r2SCAN on HSE06 geometries run on monoclinic ZrO2, complex formed by H at an interstitial site and H at an interstitial site (H_i–H_i), charge +1, spin 1/2, about C1 symmetry, nucleus: Zr with 7 O at 2.07 to 2.27 Å, 3.25 Å from the atom with the most spin (remark: hardly checked against measurements for such a metal; this charge is never the stable one; the orbital term is left out, and may be large; the isotropic part lacks core polarization; in a test radical the isotropic part was over 25% off the all-electron value) finished: ⁹¹Zr anisotropic hyperfine coupling constant b (A∥ = a + 2b) = -5.15 MHz
r2SCAN+rVV10 run on bare W(110), (cyclopentadienyl)tris(dimethylamido)hafnium adsorbed on a full inhibitor layer of benzaldehyde (bound by benzaldehyde → C7H5O* + ½ H2; 2.0 per nm²), less one molecule per cell,, 1.48 nm² cell (remark: not checked against measurements) finished: energy of molecular adsorption, with negative values meaning bound = -2.37 eV
DFT-r2SCAN run on interstitial H in amorphous In-Ga-Zn oxide (In:Ga:Zn = 10:1:1), 177-atom sample no. 2 (remark: a learned potential made the glass; the activation energy is too high, to judge by measurements) finished: macroscopic migration barrier, highest saddle on the easiest long-range path minus deepest-site energy, q = +1 = 1.56 eV
scalar-relativistic r2SCAN run on an isolated pair of neutral He and Sr atoms, lowest electronic state found finished: HOMO energy at 0.7 Å = -3.80 eV, HOMO energy at 0.8 Å = -3.81 eV, HOMO energy at 0.9 Å = -3.73 eV, HOMO energy at 1 Å = -3.62 eV, HOMO energy at 1.1 Å = -3.52 eV, HOMO energy at 1.2 Å = -3.44 eV
LAK ΔSCF on r2SCAN geometries run on o-phase Hf0.5Zr0.5O2 MIM stack (TiN(111) electrodes, O excess of 5.6 atoms nm⁻²), N atom (bonded to 6 Ti at 2.08 to 2.15 Å; 3.0 Å from the defect's centre; 1.1 Å into the electrode from the electrode's outer plane that the polarization points away from) at an O vacancy (1.3 Å outside the electrode's outer plane that the polarization points away from) in a stack (remark: atoms' shifts narrowly missed their lab check; one small model of the interface; the oxide has a head-to-head domain wall) finished: BE(N 1s) from the Fermi level after calibration against a single measured line = 397.40 eV, N 1s CLS vs. the average BE in the defect-free electrode interior = 0.50 eV
DD-r2SCAN run on 3C-SiC [F-43m], Ir on Si's site, in its lowest form at each charge (remark: not checked against measurements) finished: relaxation volume of the defect with charge +1, electron chemical potential at the VBM = 5.4 Å^3, charge-state +1 relaxation volume, Fermi level pinned to the conduction band edge = 5.1 Å^3, strain derivative of the defect formation energy, dE_f/dε, for biaxial tension in the (001) plane, q = +1, E_F at the VBM = -106 meV/%, ∂E_form/∂ε for [110] uniaxial loading with free lateral relaxation, tensile strain positive, charge +1, Fermi energy at the VBM = -56 meV/%
DFT-r2SCAN run on N1 Nb1 [Fm-3m], pure shear stress on the (111) plane in the [11-2] direction (remark: in r2SCAN the structure is unstable, or nearly so, even before it's strained) finished: interatomic distance of the most elongated Nb-N neighbor pair at 0% applied shear strain = 2.206 Å, interatomic distance of the most elongated Nb-N neighbor pair at 1.4% applied shear strain = 2.209 Å, interatomic distance of the most elongated Nb-N neighbor pair at 3.5% applied shear strain = 2.216 Å, interatomic distance of the most elongated Nb-N neighbor pair at 7% applied shear strain = 2.229 Å, interatomic distance of the most elongated Nb-N neighbor pair at 8.8% applied shear strain = 2.237 Å, interatomic distance of the most elongated Nb-N neighbor pair at 9.4% applied shear strain = 2.240 Å
ωB97M-V/C-PCM//B3LYP-D4 run on the aqueous oxidation of the Ge-H bond of GeH(GeH3)2-H (a cluster model of germanium) by H2O2 with F⁻, 3 further explicit waters, etchant at 1 mol/L, its parts already together, one-step oxidation (remark: this method missed its lab check; probably too high, as this functional overestimates saddles with a long O-O bond) finished: Gibbs energy of the transition state relative to the separated reactants (Ge-O forms, H-O forms, Ge-H breaks, O-O breaks and H transfer, 25 °C) = 170.2 kJ/mol
PBEsol on r2SCAN geometries run on Si atom inserted into amorphous Ta4N5, relaxation started from the biggest holes in the network, averaged over sites (remark: not checked against measurements; a learned potential made the glass; the glass settled further at some sites) finished: E_sol vs. bulk Si = 0.23 eV
ωB97M-V//ωB97X-D3(BJ) run on the gas-phase dissociative ionization e⁻ + RuCl2Br2 → RuCl2Br + Br⁺ + 2 e⁻ (remark: not checked against measurements) finished: reaction threshold energy from thermochemistry at 0 K = 13.51 eV
RPBE//rev-vdW-DF2 run on elementary reaction SiH* → H* + Si* on the Si-terminated (011) surface of PtSi in the b < a < c axis setting finished: E_a from the adsorbed reactant = 0.46 eV
PBEsol on r2SCAN geometries run on Y [P63/mmc], slip by 1/3[2-1-10] on (0001) (remark: not checked against measurements) finished: unstable stacking energy, atoms relaxed only perpendicular to the fault plane = 358 mJ/m²
rev-vdW-DF2 run on H adsorbed on the Ru(0001) surface with 1.3 preadsorbed EtCp ligands per nm², cell cross-section 1.59 nm^2 finished: sum of net atomic Bader charges over the adsorbate = -0.27 e, adsorbate-induced work function change = -0.14 eV, highest harmonic vibrational frequency of the adsorbate = 1101 1/cm
scalar-relativistic r2SCAN run on an isolated pair of neutral K and Nb atoms, lowest electronic state found finished: HOMO energy at 0.25 Å = -5.08 eV, HOMO energy at 0.3 Å = -5.05 eV, HOMO energy at 0.35 Å = -5.29 eV, HOMO energy at 0.4 Å = -4.06 eV, HOMO energy at 0.45 Å = -4.10 eV, HOMO energy at 0.5 Å = -4.49 eV
scalar-relativistic MP2 run on isolated neutral V–Mn atom pair, zero of energy at infinitely separated atoms, lowest electronic state obtained (remark: not checked against measurements; less sure, as one determinant describes the pair poorly; far from CCSD(T), as second order isn't enough) finished: interaction energy ΔE_int at 1.2 Å = 2.314 eV, interaction energy ΔE_int at 1.3 Å = -6.599 eV, interaction energy ΔE_int at 1.4 Å = -8.631 eV, interaction energy ΔE_int at 1.5 Å = 1.889 eV, interaction energy ΔE_int at 1.6 Å = 1.508 eV
ωB97M-V//r2SCAN+rVV10 run on dicobalt hexacarbonyl tert-butylacetylene adsorbed on chlorinated monoclinic HfO2(-111), with 2.3 terminal Cl and 6.9 bridging Cl per nm², molecular adsorption, coverage 0.76 nm⁻² (remark: not checked against measurements) finished: adsorbate binding energy E_b (more negative = stronger binding) = -0.93 eV
HSE06 on r2SCAN+rVV10 geometries run on scandium-doped Hf0.5Zr0.5O2, monoclinic P21/c polymorph, 6.25% cation-site substitution, 1.56% of O sites vacant as compensation, epitaxially strained to the (111) plane of the polar phase at +1% biaxial strain, in its own lowest-energy orientation, single Hf15Zr15Sc2O63 SQS (remark: not checked against measurements) finished: total energy difference with respect to the Pca2_1 ferroelectric film = 34.5 meV per formula unit
scalar-relativistic r2SCAN run on an isolated pair of neutral Sc and Cs atoms, lowest electronic state found, relative to the separate atoms (remark: not checked against measurements) finished: interaction energy ΔE_int at 0.6 Å = 1073.5 eV, interaction energy ΔE_int at 0.7 Å = 640.9 eV, interaction energy ΔE_int at 0.8 Å = 411.2 eV, interaction energy ΔE_int at 0.9 Å = 276.9 eV, interaction energy ΔE_int at 1 Å = 189.6 eV, interaction energy ΔE_int at 1.1 Å = 128.7 eV
HSE06 + Boltzmann transport with a constant mean free path run on Ge2 La1 Li1 [Pnma], r2SCAN-optimized geometry with lattice parameters b < a < c (remark: not checked against measurements) finished: transverse ordinary magnetoresistance Δρ/ρ_0 (three-axis mean, B × mean free path = 100 T·nm) = 2.1 %, transverse ordinary magnetoresistance Δρ/ρ_0 (three-axis mean, B × mean free path = 1000 T·nm) = 62 %, orbital magnetoresistance with field parallel to current (average of three axes, B times mean free path = 100 T nm) = 0.78 %, orbital magnetoresistance with field parallel to current (average of three axes, B times mean free path = 1000 T nm) = 16 %
LAK on r2SCAN geometries run on amorphous InGaZnO_x (In/Ga/Zn molar ratio 2/2/1), Ga atom (bonded to 4 O; 3.61 Å from the defect) at interstitial H (charge -1; as H on metal; nearest metals Zn at 1.6 Å, In at 1.9 Å, In at 3.0 Å, Zn at 3.3 Å and Zn at 3.3 Å) (remark: such values missed their lab check; a learned potential made the glass; usually not the lowest form at this charge; includes a lasting rearrangement of the glass) finished: quadrupole interaction constant C_Q of the ⁷¹Ga nucleus = 21.3 MHz
optB88-vdW//rev-vdW-DF2 run on reaction Ir(MeCp)(chd)(g) + 15/2 H2(g) → Ir(s) + C6H6(g) + 6 CH4(g), chd: 1,3-cyclohexadiene (remark: this method missed its lab check, putting depositions too far uphill) finished: ΔE_rxn (electronic) = -7.31 eV, Δ_rG at 200 °C, p_i = 1 bar for every gas = -5.86 eV, Δ_rG at 300 °C, p_i = 1 bar for every gas = -5.77 eV, Δ_rG at 400 °C, p_i = 1 bar for every gas = -5.66 eV
RPBE//rev-vdW-DF2 run on the reaction NHN* → N2* + H* on Rh(211) (remark: not checked against measurements) finished: reaction energy with each species adsorbed separately = -1.15 eV
TASK on r2SCAN geometries run on InGaZnO4 (R3m) containing 1.4×10²¹ cm⁻³ of Nb_In defects (11.1% of In sites), non-SOC calculation, crystal with distinct Ga and Zn layers, ordered array of charge-neutral dopants, local symmetry C_s, undoped lattice constants from r2SCAN (remark: not checked against measurements; another form is close in energy, and other methods may prefer it; dopant states pin the Fermi level, so the carrier count is an estimate) finished: doped-to-undoped conduction band velocity ratio at the filling level for one electron per dopant, corrected for supercell band folding = 0.93, Bloch spectral weight of the unfolded CB where E_F would lie if each dopant donated one electron = 87 %, niobium admixture in the conduction band at the level reached if each dopant gave one electron = 7.5 %, CB weight on replaced host atom (undoped, at E_F for n = N_dopant) = 2.8 %
B2GP-PLYP-D3(BJ)//ωB97X-D3(BJ) run on dissociative electron ionisation of an isolated MoF2Cl molecule into MoF2⁺, atomic chlorine and 2 outgoing electrons (remark: not checked against measurements) finished: reaction threshold energy from thermochemistry at 0 K = 12.91 eV
DD-PBE0 run on substitutional nitrogen impurity (N_O) in an amorphous oxide of In and Zn in the atomic ratio 2:1, O site, host d(O–In) = 2.07, 2.15, 2.23, 2.52 Å, E_F = E_CBM, μ = ½E(N2) and ½E(O2) (remark: a learned potential made the glass; not checked against measurements, and a related check on crystals missed; one site in one model) finished: energy of formation for charge state +1 = 4.85 eV, energy of formation for charge state -1 = 3.94 eV
r2SCAN+rVV10 run on clean Cu(111), reaction RuO4 → RuO3* + O* at a full inhibitor layer of methanethiol (bound by MeSH → CH3S* + ½ H2; 6.1 per nm²), less one molecule per cell,, simulation cell cross-section 1.48 nm² (remark: not checked against measurements; the inhibitors move aside, over an unknown barrier) finished: reaction energy from the separated reactants to the adsorbed products = -2.45 eV
DFT-HSE06 run on In1 N1 Ni3 [Pm-3m], DFT-r2SCAN optimised crystal structure finished: ⟨v_F⟩ = 6.28 ×10⁵ m/s
HSE06 (partly with r2SCAN force constants) + T-matrix and Boltzmann transport run on zinc-blende BN, Ti-on-B substitution (Ti_B), q = +1, n_def = 1 × 10²⁰ cm⁻³, no scattering by free carriers (remark: the same calculation in r2SCAN missed its lab check on dopants that give free carriers; from a small supercell, whose images affect the defect strongly) finished: lattice thermal conductivity at 300 K with defect scattering from the mass difference only = 429 W/(m·K)
transition-state theory on rev-vdW-DF2//r2SCAN+rVV10 run on GaN(0001) with H background coverage around the reaction site, reaction GaCH3(g) + NH2* → NH(GaH(CH3))* (insertion in a surface bond) at a surface Ga atom, 75% H coverage of the top-layer atoms, H bonded to a neighbouring Ga, lateral cell area 1.05 nm² (remark: not checked against measurements; a higher saddle may lie on the way; the surface rearranged as it relaxed) finished: decadic logarithm of the rate per available site in 1/s, from the gas phase over the barrier, at 1 Torr and 900 °C = 2.9, decadic logarithm of the rate per available site in 1/s, from the gas phase over the barrier, at 1 Torr and 1100 °C = 2.8, log10(k/s⁻¹) from the adsorbed state at 700 °C = 1.5, log10(k/s⁻¹) from the adsorbed state at 900 °C = 3.4, log10(k/s⁻¹) from the adsorbed state at 1100 °C = 4.8
DFT-HSE06 run on tetragonal (P42/nmc) Hf0.5Zr0.5O2 with In on 12.5% of the cation sites and Nb on 12.5% of the cation sites, stress-free, one quasi-random Hf12Zr12In4Nb4O64 cell (remark: not checked against measurements; the tetragonal cell is distorted, and is tetragonal only on average) finished: calculated E_gap (counting any defect levels) = 5.0 eV
DFT-r2SCAN run on amorphous In-Ga oxide (In:Ga = 2:1), O atom (bonded to 4 In; to 3 In without the defect; 2.76 Å from the defect) at interstitial H (charge -1; as H on metal; nearest metals In at 1.8 Å, In at 2.2 Å, In at 2.5 Å, In at 3.0 Å and In at 3.2 Å) (remark: such values missed their lab check; a learned potential made the glass; usually not the lowest form at this charge; includes a lasting rearrangement of the glass) finished: ¹⁷O quadrupolar coupling constant C_Q = 3.98 MHz, quadrupole asymmetry parameter η = 0.30
ωB97M-V//ωB97X-D3(BJ) run on the gas-phase dissociation SnEtCl → SnCl + C2H5 (remark: not checked against measurements) finished: BDE at 0 K = 2.15 eV